Within r²SCAN, InLa9Sn2 in P4/mmm is found to have a partial DOS of La 5d states at EF per eV and La atom of 1.22, a partial DOS of La 4f states at EF per eV and La atom of 0.13, a partial DOS of In 5s states at EF per eV and In atom of 0.013, a partial DOS of In 5p states at EF per eV and In atom of 0.30, a partial DOS of Sn 5s states at EF per eV and Sn atom of 0.010 and a partial DOS of Sn 5p states at EF per eV and Sn atom of 0.21.

InSrY in P4/nmm was studied in r²SCAN, where its partial DOS of Sr 4d states at EF per eV and Sr atom equals 0.19, its partial DOS of Y 4d states at EF per eV and Y atom equals 0.51, its partial DOS of In 5s states at EF per eV and In atom equals 0.008 and its partial DOS of In 5p states at EF per eV and In atom equals 0.54.

Ni12Zr in I4/mmm was studied in r²SCAN, where its partial DOS of Zr 4d states at EF per eV and Zr atom equals 0.44 and its partial DOS of Ni 3d states at EF per eV and Ni atom equals 1.19.

Mo3NiB3 in Cmcm was studied in r²SCAN, where its partial DOS of Mo 4d states at EF per eV and Mo atom equals 0.55, its partial DOS of Ni 3d states at EF per eV and Ni atom equals 0.45 and its partial DOS of B 2p states at EF per eV and B atom equals 0.085.

Ga5V6 in P63/mmc was studied in r²SCAN, where its partial DOS of V 3d states at EF per eV and V atom equals 0.83, its partial DOS of Ga 4s states at EF per eV and Ga atom equals 0.007 and its partial DOS of Ga 4p states at EF per eV and Ga atom equals 0.12.

Within r²SCAN, AlZn2 in P-3m1 is found to have a partial DOS of Zn 3d states at EF per eV and Zn atom of 0.008 and a partial DOS of Al 3p states at EF per eV and Al atom of 0.21.

BaTaRuAs2 in I-4m2 was studied in r²SCAN, where its partial DOS of Ba 5d states at EF per eV and Ba atom equals 0.30, its partial DOS of Ta 5d states at EF per eV and Ta atom equals 0.90, its partial DOS of Ru 4d states at EF per eV and Ru atom equals 0.96, its partial DOS of As 4s states at EF per eV and As atom equals 0.019 and its partial DOS of As 4p states at EF per eV and As atom equals 0.20.

Within r²SCAN, Ir6Mg5Si in Immm is found to have a partial DOS of Ir 5d states at EF per eV and Ir atom of 0.53 and a partial DOS of Si 3p states at EF per eV and Si atom of 0.23.

As2FeLaNi in I-4m2 was studied in r²SCAN, where its partial DOS of La 5d states at EF per eV and La atom equals 0.56, its partial DOS of La 4f states at EF per eV and La atom equals 0.12, its partial DOS of Fe 3d states at EF per eV and Fe atom equals 0.80, its partial DOS of Ni 3d states at EF per eV and Ni atom equals 0.54, its partial DOS of As 4s states at EF per eV and As atom equals 0.023 and its partial DOS of As 4p states at EF per eV and As atom equals 0.25.

BGeNi4 in C2/c was studied in r²SCAN, where its partial DOS of Ni 3d states at EF per eV and Ni atom equals 0.59, its partial DOS of Ge 4s states at EF per eV and Ge atom equals 0.065, its partial DOS of Ge 4p states at EF per eV and Ge atom equals 0.28 and its partial DOS of B 2p states at EF per eV and B atom equals 0.24.

Within r²SCAN, Al2Ga2Sr in P4/nmm is found to have a partial DOS of Sr 4d states at EF per eV and Sr atom of 0.15, a partial DOS of Ga 4s states at EF per eV and Ga atom of 0.028, a partial DOS of Ga 4p states at EF per eV and Ga atom of 0.16 and a partial DOS of Al 3p states at EF per eV and Al atom of 0.13.

Within r²SCAN, InLa12Ni5 in Immm is found to have a partial DOS of La 5d states at EF per eV and La atom of 0.90, a partial DOS of La 4f states at EF per eV and La atom of 0.095, a partial DOS of Ni 3d states at EF per eV and Ni atom of 0.23, a partial DOS of In 5s states at EF per eV and In atom of 0.050 and a partial DOS of In 5p states at EF per eV and In atom of 0.46.

Within r²SCAN, Al6Fe6Y in Immm is found to have a partial DOS of Y 4d states at EF per eV and Y atom of 0.41, a partial DOS of Fe 3d states at EF per eV and Fe atom of 0.58 and a partial DOS of Al 3p states at EF per eV and Al atom of 0.24.

Within r²SCAN, ordered RuGe0.5Si0.5 in P4/mmm is found to have a partial DOS of Ru 4d states at EF per eV and Ru atom of 0.15, a partial DOS of Ge 4s states at EF per eV and Ge atom of 0.062, a partial DOS of Ge 4p states at EF per eV and Ge atom of 0.074 and a partial DOS of Si 3p states at EF per eV and Si atom of 0.058.

Within r²SCAN, Al4Au3La2Ti in P-4m2 is found to have a partial DOS of La 5d states at EF per eV and La atom of 0.82, a partial DOS of La 4f states at EF per eV and La atom of 0.10, a partial DOS of Ti 3d states at EF per eV and Ti atom of 1.96, a partial DOS of Au 5d states at EF per eV and Au atom of 0.12 and a partial DOS of Al 3p states at EF per eV and Al atom of 0.50.

NiSe6Zr2 in C2/m was studied in r²SCAN+rVV10, where its partial DOS of Ni 3d states at EF per eV and Ni atom equals 0.64, its partial DOS of Zr 4d states at EF per eV and Zr atom equals 0.24 and its partial DOS of Se 4p states at EF per eV and Se atom equals 0.43.

Ga6Mn6Y in Imm2 was studied in r²SCAN, where its partial DOS of Y 4d states at EF per eV and Y atom equals 0.50, its partial DOS of Mn 3d states at EF per eV and Mn atom equals 0.64, its partial DOS of Ga 4s states at EF per eV and Ga atom equals 0.034 and its partial DOS of Ga 4p states at EF per eV and Ga atom equals 0.25.

Within r²SCAN+rVV10, PtIrSe4 in P2/m is found to have a partial DOS of Pt 5d states at EF per eV and Pt atom of 0.10, a partial DOS of Ir 5d states at EF per eV and Ir atom of 0.39 and a partial DOS of Se 4p states at EF per eV and Se atom of 0.23.

CuTi2Zr in P4/mmm was studied in r²SCAN, where its partial DOS of Zr 4d states at EF per eV and Zr atom equals 0.33, its partial DOS of Ti 3d states at EF per eV and Ti atom equals 1.16 and its partial DOS of Cu 3d states at EF per eV and Cu atom equals 0.12.

Within r²SCAN, Au12Sr2Zn5 in R-3m is found to have a partial DOS of Sr 4d states at EF per eV and Sr atom of 0.49, a partial DOS of Au 5d states at EF per eV and Au atom of 0.080 and a partial DOS of Zn 3d states at EF per eV and Zn atom of 0.008.

InNi5Sb in P4/mmm was studied in r²SCAN, where its partial DOS of Ni 3d states at EF per eV and Ni atom equals 0.29, its partial DOS of In 5s states at EF per eV and In atom equals 0.045, its partial DOS of In 5p states at EF per eV and In atom equals 0.15, its partial DOS of Sb 5s states at EF per eV and Sb atom equals 0.013 and its partial DOS of Sb 5p states at EF per eV and Sb atom equals 0.20.

TaNi2Ru in P4/mmm was studied in r²SCAN, where its partial DOS of Ta 5d states at EF per eV and Ta atom equals 0.19, its partial DOS of Ni 3d states at EF per eV and Ni atom equals 0.79 and its partial DOS of Ru 4d states at EF per eV and Ru atom equals 0.64.

Within r²SCAN, Ag5CaIn2 in Immm is found to have a partial DOS of Ca 3d states at EF per eV and Ca atom of 0.47, a partial DOS of Ag 4d states at EF per eV and Ag atom of 0.049, a partial DOS of In 5s states at EF per eV and In atom of 0.086 and a partial DOS of In 5p states at EF per eV and In atom of 0.71.

Within r²SCAN+rVV10, Y6BiSb3Te2 in C2/m is found to have a partial DOS of Y 4d states at EF per eV and Y atom of 0.52, a partial DOS of Bi 6s states at EF per eV and Bi atom of 0.003, a partial DOS of Bi 6p states at EF per eV and Bi atom of 0.090, a partial DOS of Sb 5s states at EF per eV and Sb atom of 0.003, a partial DOS of Sb 5p states at EF per eV and Sb atom of 0.075 and a partial DOS of Te 5s states at EF per eV and Te atom of 0.003.

Within r²SCAN, AsCeNiO in P4/nmm is found to have a partial DOS of Ce 5d states at EF per eV and Ce atom of 0.21, a partial DOS of Ce 4f states at EF per eV and Ce atom of 2.07, a partial DOS of Ni 3d states at EF per eV and Ni atom of 0.74, a partial DOS of As 4s states at EF per eV and As atom of 0.018, a partial DOS of As 4p states at EF per eV and As atom of 0.45 and a partial DOS of O 2p states at EF per eV and O atom of 0.042.

Within r²SCAN, N3SiTi4 in P63/mmc is found to have a partial DOS of Ti 3d states at EF per eV and Ti atom of 0.71, a partial DOS of Si 3p states at EF per eV and Si atom of 0.24 and a partial DOS of N 2p states at EF per eV and N atom of 0.11.

Au2GaSnSr in P4/nmm was studied in r²SCAN, where its partial DOS of Sr 4d states at EF per eV and Sr atom equals 0.44, its partial DOS of Au 5d states at EF per eV and Au atom equals 0.10, its partial DOS of Ga 4s states at EF per eV and Ga atom equals 0.061, its partial DOS of Ga 4p states at EF per eV and Ga atom equals 0.62, its partial DOS of Sn 5s states at EF per eV and Sn atom equals 0.11 and its partial DOS of Sn 5p states at EF per eV and Sn atom equals 0.40.

Within r²SCAN, B4Ca2Ir2Rh3 in Fmmm is found to have a partial DOS of Ca 3d states at EF per eV and Ca atom of 0.15, a partial DOS of Rh 4d states at EF per eV and Rh atom of 0.40, a partial DOS of Ir 5d states at EF per eV and Ir atom of 0.29 and a partial DOS of B 2p states at EF per eV and B atom of 0.28.

Au3Sr2Zn in Fmmm was studied in r²SCAN, where its partial DOS of Sr 4d states at EF per eV and Sr atom equals 0.59, its partial DOS of Au 5d states at EF per eV and Au atom equals 0.052 and its partial DOS of Zn 3d states at EF per eV and Zn atom equals 0.006.

BaGeP in Pmma was studied in r²SCAN+rVV10, where its partial DOS of Ba 5d states at EF per eV and Ba atom equals 0.23, its partial DOS of Ge 4s states at EF per eV and Ge atom equals 0.031, its partial DOS of Ge 4p states at EF per eV and Ge atom equals 0.35 and its partial DOS of P 3p states at EF per eV and P atom equals 0.38.

Hf2Pd9Cu in P4/mmm was studied in r²SCAN, where its partial DOS of Hf 5d states at EF per eV and Hf atom equals 0.24, its partial DOS of Pd 4d states at EF per eV and Pd atom equals 0.47 and its partial DOS of Cu 3d states at EF per eV and Cu atom equals 0.26.

Within r²SCAN, In3Mg3Ni2Pt in P-62m is found to have a partial DOS of Ni 3d states at EF per eV and Ni atom of 0.46, a partial DOS of Pt 5d states at EF per eV and Pt atom of 0.17, a partial DOS of In 5s states at EF per eV and In atom of 0.075 and a partial DOS of In 5p states at EF per eV and In atom of 0.40.